Simulation summary

SnPbGe₂Si₈ in P1 | LDA (remark: doubtful: it includes the strain energy of another functional's geometry) | ΔE_f: 0.11 eV atom⁻¹
HfMo₂PtS₈ in C2/m | vdW-DF-cx (remark: doubtful: it includes the strain energy of another functional's geometry) | ΔE_f: -0.80 eV atom⁻¹